| Crystal | Space group | Theory | Remark | E_form [eV atom⁻¹] |
|---|---|---|---|---|
| BiLi2S4Sc | C2/m | DFT-LDA | doubtful: it includes the strain energy of another functional's geometry | -1.46 |
| BaHgO2 | R-3m | PBEsol+D3(BJ) | - | -1.70 |